Within EAM (force field), Pd₃Cu (space group No. 139) is found to have an atomic volume of 14.1 Å^3/atom.